DFT results

Within DFT-r2SCAN, a (105)-oriented PdPt4S5 surface [P42/mmc] is found to have an ionization energy of 5.60 eV.

a (010)-oriented germanium diarsenide surface [Pmc21] was studied in DFT-r2SCAN, where its ionization energy equals 5.42 eV.

Within r2SCAN+rVV10, a (100)-oriented GeNaTe2 surface [P2/c] is found to have an ionization energy of 4.15 eV.

Within DFT-r2SCAN, a (10-14)-oriented Pb2SSe surface [R-3m] is found to have an ionization energy of 4.54 eV.

a (101)-oriented BeF5Na3 surface [I4/mcm] was studied in DFT-r2SCAN, where its ionization energy equals 7.25 eV.

Within DFT-r2SCAN, a (010)-oriented tribarium diantimonide surface [Fddd] is found to have an ionization energy of 3.32 eV.

Within DFT-r2SCAN, a (10-10)-oriented wurtzite indium monoantimonide surface [P63mc] is found to have an ionization energy of 4.73 eV. Experimentally, InSb (F-43m) has an ionisation energy of 4.8 eV (sum of gap and electron affinity).

a (110)-oriented Al2SiTe surface [I-42d] was studied in DFT-r2SCAN, where its ionization energy equals 5.14 eV.

Within DFT-r2SCAN, the (110) surface of cubic YOF [F-43m] is found to have an ionization energy of 5.59 eV.

a (100)-oriented F7Fe2Li surface [P21/c] was studied in r2SCAN+U, where its ionization energy equals 9.21 eV.

a (101)-oriented Hf2N3Nb3O9Ti surface [P21] was studied in DFT-r2SCAN, where its ionization energy equals 6.57 eV.

Within r2SCAN+D4, a (100)-oriented AsLaS surface [Pnma] is found to have an ionization energy of 5.24 eV.

a (100)-oriented magnesium silicon nitride surface [Pna21] was studied in DFT-r2SCAN, where its ionization energy equals 5.04 eV.

The (100) surface of AlTaO4 [I41md] was studied in DFT-r2SCAN, where its ionization energy equals 7.99 eV.

a (101)-oriented Cd3O8Sb2 surface [I41/a] was studied in DFT-r2SCAN, where its ionization energy equals 6.70 eV.

a (11-20)-oriented Ga5HKN5 surface [P3m1] was studied in DFT-r2SCAN, where its ionization energy equals 3.11 eV.

Within DFT-r2SCAN, a (010)-oriented Br3F13Sr2 surface [P-1] is found to have an ionization energy of 8.44 eV.

Within r2SCAN+D4, a (20-1)-oriented antimony telluride iodide surface [C2/m] is found to have an ionization energy of 5.73 eV.

Within DFT-r2SCAN, a (110)-oriented BeO3Si surface [Ibam] is found to have an ionization energy of 7.88 eV.

Within DFT-r2SCAN, a (102)-oriented Al2As4HgSn surface [I-42m] is found to have an ionization energy of 5.34 eV.

a (100)-oriented pyrite-type MgSe2 surface was studied in DFT-r2SCAN, where its ionization energy equals 5.67 eV.

Within r2SCAN+D4, a (010)-oriented silicon(II) sulfide surface [Cmc21] is found to have an ionization energy of 5.10 eV.

a (010)-oriented Zn5(NO3)2(OH)8·2H2O surface [C2/m] was studied in r2SCAN+rVV10, where its ionization energy equals 6.13 eV.

Within r2SCAN+rVV10, the (01-12) surface of TiSnCl6 [R-3] is found to have an ionization energy of 6.87 eV.

a (010)-oriented trigermanium tetranitride surface [Pmn21] was studied in DFT-r2SCAN, where its ionization energy equals 6.54 eV.

Within DFT-r2SCAN, a (011)-oriented S2Sc2Se3Te2Y2 surface [P-1] is found to have an ionization energy of 5.50 eV.

Within DFT-r2SCAN, a (11-20)-oriented BeO4SiZn surface [R-3] is found to have an ionization energy of 7.27 eV.

Within DFT-r2SCAN, a (10-14)-oriented AcO3Sc surface [R-3c] is found to have an ionization energy of 5.85 eV.

a (012)-oriented BaCu2O4 surface [Fmmm] was studied in r2SCAN+rVV10, where its ionization energy equals 5.26 eV.

Within DFT-r2SCAN, a (10-17)-oriented PbS2Sn surface [R-3m] is found to have an ionization energy of 4.51 eV.

a (010)-oriented LiMoNbO6 surface [Pbcn] was studied in DFT-r2SCAN, where its ionization energy equals 8.14 eV.

a (11-20)-oriented lanthanum tungsten nitride surface [R3c] was studied in DFT-r2SCAN, where its ionization energy equals 5.40 eV.